rev-vdW-DF2 predicts that PF$_{3}$-precovered (1.7 nm⁻²), Si-terminated NiSi$_{2}$(111) with adsorbed SiH$_{3}$SiH$_{2}$SiH$_{2}$ (simulation cell of 1.15 nm² in the surface plane) (remark: this method missed its lab check on clean surfaces; an adsorbed state may be short-lived) has a formation energy with SiH$_{4}$(g) and H$_{2}$(g) as reference states of -0.86 eV.